cubic BAs, (110) surface plane
functional: band alignment in G0W0 (on r²SCAN's bands)
ionisation energy by G0W0: 5.98 eV
electron affinity by G0W0 at the most stable face: 3.92 eV